According to r²SCAN, the platinum gallium germanide Pt₃Ga₃Ge₄ (space group Im3̄m, no. 229) has a theoretical density of 10.52 g/cm3, a cohesive energy (E_coh) of 4.46 eV/atom and a total density of states (TDOS) at EF of 0.246 per eV per atom.
At the r²SCAN level, lithium carbodiimide (Li₂CN₂) (space group I4/mmm, no. 139) shows a theoretical density of 1.54 g/cm3, a ΔE vs. competing phases of -366 meV per atom and a cohesive energy (E_coh) of 4.83 eV/atom. In experiments on it, the density is 1.51 g/cm³ (tetragonal).